SiH3Cl on the Si-terminated (10-12) surface of NbSi2 precovered with 16.3 F/nm², 1.53 nm² cell by r2SCAN+rVV10//rev-vdW-DF2 (remark: the same calculation in rev-vdW-DF2 missed its lab check on clean surfaces; the surface itself rearranges; an adsorbed state may be short-lived; it may split as it lands; the layer has a lower arrangement that the search missed; may include a further rebuilding of the surface) -> binding energy to the surface (negative if bound) -0.32 eV
rutile O2Ti (P4_2/mnm, tetragonal), point defect V_O, net spin 1 μB at charge +1 and 2 μB at charge 0 by DD-r2SCAN (remark: depends on the cell's size; from an extrapolated curve; such barriers missed their lab check, and real ones can be far lower) -> Eb,n (classical, CC diagram, q = +1 before capture) 0.07 eV, Eb (Marcus), electron capture, q = +1 0.08 eV